Calculated properties

| compound | symmetry | system | theory | remark | result |
|---|---|---|---|---|---|
| germanium | - | Al interstitial, charge +1, no free-carrier scattering, 1e20 defects/cm³ | r²SCAN + T-matrix and Boltzmann transport | this method missed its lab check on dopants that give free carriers | phonon thermal conductivity at 300 K including only the defect's force-constant perturbation and not its mass 42.2 W m-1 K-1 |
| gallium(III) arsenide | - | Ca dopant on a Ga site, charge -1, no free-carrier scattering | r²SCAN + T-matrix and Boltzmann transport | this method missed its lab check on dopants that give free carriers; the defect's scattering is probably a little low | κ_L at 300 K with 1 × 10¹⁷ defects/cm³ 42.4 W m-1 K-1; lattice component of the thermal conductivity at 300 K with 1 × 10¹⁸ defects per cm³ 40.9 W m-1 K-1; 300 K lattice thermal conductivity at a defect density of 1E19 cm-3 34.2 W m-1 K-1; lattice contribution to the thermal conductivity at 300 K with 1 × 10²⁰ defects per cm³ 20.4 W m-1 K-1; κ_ph (T = 300 K, n_def = 1 × 10²¹ cm⁻³) 8.12 W m-1 K-1 |
| zinc-blende GaSb | F-43m | Zn on Ga's site, charge -1, no free-carrier scattering, 1e20 defects/cm³ | r²SCAN + T-matrix and Boltzmann transport | this method missed its lab check on dopants that give free carriers; the defect's scattering is probably a little low | phonon thermal conductivity at 300 K with defect-induced force-constant changes but no mass difference 32.8 W m-1 K-1 |
| beta-gallia | - | oxygen monovacancy (V_O), threefold (two tetrahedral Ga neighbors) O site, charge +2, no free-carrier scattering, 1e20 defects/cm³, axes b < c < a | PBEsol (partly with r²SCAN force constants) + T-matrix and Boltzmann transport | the same calculation in r2SCAN missed its lab check on dopants that give free carriers; the defect's scattering is probably a little low; a lower structure may have been missed; this charge state may not be the stable one | lattice thermal conductivity along the a axis at 300 K 9.92 W m-1 K-1; κ_ph (∥ b, T = 300 K) 15.0 W m-1 K-1; phonon thermal conductivity normal to the (001) plane at 300 K 12.6 W m-1 K-1 |
| 4H-SiC | P63mc | interstitial B, 4H polytype, charge +3, no free-carrier scattering, 1e20 defects/cm³, averaged over directions | r²SCAN + T-matrix and Boltzmann transport | this method missed its lab check on dopants that give free carriers; the defect's scattering is probably a little low | lattice thermal conductivity (T = 300 K, boundary mean free path Λ_b = 20 nm) 24.7 W m-1 K-1; lattice thermal conductivity (T = 300 K, boundary mean free path Λ_b = 100 nm) 58.9 W m-1 K-1; lattice thermal conductivity (T = 300 K, boundary mean free path Λ_b = 1000 nm) 144 W m-1 K-1 |
| α-aluminium oxide | - | Au dopant on an Al site, charge -2, Au relaxed off the site, no free-carrier scattering, 1e20 defects/cm³, averaged over directions | PBEsol (partly with r²SCAN force constants) + T-matrix and Boltzmann transport | the same calculation in r2SCAN missed its lab check on dopants that give free carriers; the defect's scattering is probably a little low | phonon thermal conductivity at 300 K with defect-induced force-constant changes but no mass difference 26.8 W m-1 K-1 |
| aluminum nitride | - | Mo dopant on an Al site, charge +1, 2 unpaired electrons, no free-carrier scattering, 1e20 defects/cm³, averaged over directions | PBEsol (partly with r²SCAN force constants) + T-matrix and Boltzmann transport | the same calculation in r2SCAN missed its lab check on dopants that give free carriers; the defect's scattering is probably a little low; leaves out scattering by the defect's spin or reorientation | lattice thermal conductivity (T = 300 K, boundary mean free path Λ_b = 20 nm) 27.6 W m-1 K-1; lattice thermal conductivity (T = 300 K, boundary mean free path Λ_b = 100 nm) 54.8 W m-1 K-1; lattice thermal conductivity (T = 300 K, boundary mean free path Λ_b = 1000 nm) 82.5 W m-1 K-1 |
| cubic carbon | #227 | B interstitial, neutral, 1 unpaired electron, 1e20 defects/cm³ | r²SCAN + T-matrix and Boltzmann transport | this method missed its lab check; leaves out scattering by the defect's spin or reorientation | lattice thermal conductivity (T = 300 K, boundary mean free path Λ_b = 20 nm) 60.3 W m-1 K-1; lattice thermal conductivity (T = 300 K, boundary mean free path Λ_b = 100 nm) 154 W m-1 K-1; lattice thermal conductivity (T = 300 K, boundary mean free path Λ_b = 1000 nm) 305 W m-1 K-1 |
| zinc(II) oxide | - | Mg dopant on a Zn site, neutral, 1e20 defects/cm³, averaged over directions | PBEsol (partly with r²SCAN force constants) + T-matrix and Boltzmann transport | the same calculation in r2SCAN missed its lab check | lattice thermal conductivity at 300 K with defect scattering from the mass difference only 42.6 W m-1 K-1; phonon thermal conductivity at 300 K with defect-induced force-constant changes but no mass difference 45.5 W m-1 K-1 |
| cubic boron arsenide | - | Si dopant on a B site, charge +1, no free-carrier scattering | r²SCAN + T-matrix and Boltzmann transport | this method missed its lab check on dopants that give free carriers | κ_L at 300 K with 1 × 10¹⁷ defects/cm³ 1440 W m-1 K-1; lattice component of the thermal conductivity at 300 K with 1 × 10¹⁸ defects per cm³ 1330 W m-1 K-1; 300 K lattice thermal conductivity at a defect density of 1E19 cm-3 842 W m-1 K-1; lattice contribution to the thermal conductivity at 300 K with 1 × 10²⁰ defects per cm³ 303 W m-1 K-1; κ_ph (T = 300 K, n_def = 1 × 10²¹ cm⁻³) 107 W m-1 K-1 |
| rutile germanium oxide | #136 | oxygen monovacancy (V_O), charge +2, no free-carrier scattering, 1e20 defects/cm³ | r²SCAN + T-matrix and Boltzmann transport | this method missed its lab check on dopants that give free carriers; the defect's scattering is probably a little low; a lower structure may have been missed; this charge state may not be the stable one | phonon thermal conductivity normal to the c-axis at 300 K 34.8 W m-1 K-1; κ_L ∥ c at 300 K 56.8 W m-1 K-1 |
| gallium(III) nitride | - | Au dopant on a Ga site, charge +1, 3 unpaired electrons, no free-carrier scattering, 1e20 defects/cm³, averaged over directions | HSE06 (partly with r²SCAN force constants) + T-matrix and Boltzmann transport | the same calculation in r2SCAN missed its lab check on dopants that give free carriers; the defect's scattering is probably a little low; leaves out scattering by the defect's spin or reorientation; from a small supercell, whose images affect the defect strongly | lattice thermal conductivity (T = 300 K, boundary mean free path Λ_b = 20 nm) 16.3 W m-1 K-1; lattice thermal conductivity (T = 300 K, boundary mean free path Λ_b = 100 nm) 33.1 W m-1 K-1; lattice thermal conductivity (T = 300 K, boundary mean free path Λ_b = 1000 nm) 52.8 W m-1 K-1 |
| rhombohedral indium gallium zinc oxide | #160 | Au dopant on an In site, ordered model, charge +2, no free-carrier scattering, 1e20 defects/cm³ | PBEsol (partly with r²SCAN force constants) + T-matrix and Boltzmann transport | the same calculation in r2SCAN missed its lab check on dopants that give free carriers; the defect's scattering is probably a little low; the change in the bonds probably reaches beyond the atoms calculated; the real, disordered material conducts heat much less well | phonon thermal conductivity normal to the c-axis at 300 K 21.2 W m-1 K-1; κ_L ∥ c at 300 K 16.3 W m-1 K-1 |
| gallium(III) phosphide | - | S dopant on a P site, charge +1, no free-carrier scattering | r²SCAN + T-matrix and Boltzmann transport | this method missed its lab check on dopants that give free carriers; the defect's scattering is probably a little low | κ_L at 300 K with 1 × 10¹⁷ defects/cm³ 104 W m-1 K-1; lattice component of the thermal conductivity at 300 K with 1 × 10¹⁸ defects per cm³ 103 W m-1 K-1; 300 K lattice thermal conductivity at a defect density of 1E19 cm-3 100 W m-1 K-1; lattice contribution to the thermal conductivity at 300 K with 1 × 10²⁰ defects per cm³ 81.0 W m-1 K-1; κ_ph (T = 300 K, n_def = 1 × 10²¹ cm⁻³) 42.0 W m-1 K-1 |
| indium(III) arsenide | - | Be dopant on an In site, charge -1, no free-carrier scattering, 1e20 defects/cm³ | r²SCAN + T-matrix and Boltzmann transport | this method missed its lab check on dopants that give free carriers; the host's gap nearly or wholly closes in this functional | lattice thermal conductivity at 300 K with defect scattering from the mass difference only 18.7 W m-1 K-1 |
| zinc-blende BP | F-43m | interstitial Cu, charge +1, no free-carrier scattering, 1e20 defects/cm³ | HSE06 (partly with r²SCAN force constants) + T-matrix and Boltzmann transport | the same calculation in r2SCAN missed its lab check on dopants that give free carriers | lattice thermal conductivity (T = 300 K, boundary mean free path Λ_b = 20 nm) 29.9 W m-1 K-1; lattice thermal conductivity (T = 300 K, boundary mean free path Λ_b = 100 nm) 71.8 W m-1 K-1; lattice thermal conductivity (T = 300 K, boundary mean free path Λ_b = 1000 nm) 122 W m-1 K-1 |
| silicon | - | Ir substitutional, neutral, 1 unpaired electron, 1e20 defects/cm³ | HSE06 (partly with r²SCAN force constants) + T-matrix and Boltzmann transport | the same calculation in r2SCAN missed its lab check; leaves out scattering by the defect's spin or reorientation; rough, as its electronic state depends on the k-points | lattice thermal conductivity at 300 K with defect scattering from the mass difference only 61.9 W m-1 K-1; phonon thermal conductivity at 300 K with defect-induced force-constant changes but no mass difference 64.6 W m-1 K-1 |